When HfCoGe (hafnium cobalt germanide) (Pnma, no. 62) (+3% biaxial strain in the (010) plane) is calculated with r²SCAN, the longest Co–X distance (X = first-shell neighbor) is 2.523 Å and the strain perpendicular to the (010) plane is -2.739 %.